Computed values

[DFT-r2SCAN] MgZrPd2 (P4/mmm), (110) facet, slab thickness = 9.1 Å: density of states within about 0.2 eV of the Fermi level = 0.572 states/eV per atom
[PET-OMat-S (machine-learned potential)] Fe3CuSb12 (R-3), Cu_Sb^0 center (next to 1 Cu, 1 Fe and 2 Sb), relative to the pure elements, supercell of 32 atoms: formation energy = 1.76 eV
[DFT-r2SCAN] 1T'-TaTe2 (C2/m), La substituting for Ta (site 1 of 2), 1 in 9: density of states within about 0.4 eV of the Fermi level = 0.482 states/eV per atom
[DFT-PBEsol] Ag2HgGeTe4 (I-42m), (100) facet, slab thickness = 15.8 Å: ionization energy = 5.37 eV
[PBEsol+D3(BJ)] InGaPSb (P3m1), (11-20) surface, 4.2 Å film (remark: doubtful: it includes the strain energy of another functional's geometry): surface energy = 0.53 J/m2
[DFT (LDA)] 4H-plumbous iodide (P6_3mc), Bi_Pb center, x_Bi = 12.5% (remark: doubtful: the moment doesn't fit the electron count, so bands are partly filled on this k-mesh): net spin moment of the cell = 0.553 μB, largest spin moment on one atom = 0.252 μB
[DFT-HSE06] KNaPH (P3m1): volume = 23.2 Å³/atom
[DFT-r2SCAN] In2Al4P5As (P3m1): formation energy = -0.57 eV/atom
[MS-PBEl] SrYCuSe3 (Cmcm) (remark: doubtful: it includes the strain energy of another functional's geometry): formation energy = -1.60 eV/atom
[DFT-HSE06] InGa6AlN8 (P-4m2), neutral Ga vacancy (site 2 of 2), 32-atom cell (remark: doubtful): calculated widest gap near the Fermi level = 0.941 eV
[HISS] NaVF4 (P21/c), (001) surface, 7.3 Å film: largest spin moment on one atom = 1.615 μB
[rVV10] In4Se3S (P6_3mc), Bi_Se center (site 3 of 3), sublattice concentration 1/18: substitution energy = 1.92 eV
[WC] Pt8PdAl2 (C2/m), (001) facet, slab thickness = 11.9 Å (remark: doubtful: it includes the strain energy of another functional's geometry): surface energy = 2.28 J/m2
[r2SCAN+D3(BJ)] TiPt3Se8 (P-3m1), V_Se^0 center (site 2 of 4), 36 atoms/cell: mean outward shift of the defect site's first shell of neighbours = -0.011 Å, largest shift of a host atom = 0.113 Å
[DFT-PBEsol] TbAu2Si2 (I4/mmm), (100) facet, slab thickness = 6.4 Å: net magnetic moment = 1.17 μB/atom
[r2SCAN+D3(BJ)] HfSeHBr (R3m), freestanding sheet, 3 monolayers: height between the outermost atoms = 17.41 Å, mean spacing of the layers = 6.887 Å